A Zr dopant on a Ga site in 3C-gallium(III) phosphide (charge -1, spin 1, about Td symmetry, nucleus: P with 3 Ga at 2.33 to 2.34 Å and 1 Zr at 2.51 Å, 2.51 Å from the atom with the most spin, mean of 4 alike) was studied in PBEsol on HSE06 geometries (remark: a mean over unlike nuclei or directions; the isotropic part lacks core polarization; in a test radical the isotropic part was over 25% off the all-electron value), where its isotropic ³¹P hyperfine coupling constant equals -33.0 MHz and its dipolar ³¹P hyperfine coupling T (A∥ = A_iso + 2T) equals -0.96 MHz.